Calculated properties

- gas-phase dissociative ionization e⁻ + SiBr(OMe) → SiBr + OCH3⁺ (rearranged) + 2 e⁻: CCSD(T)//ωB97X-D3(BJ) (remark: not checked against measurements) thermochemical threshold energy at 0 K 11.92 eV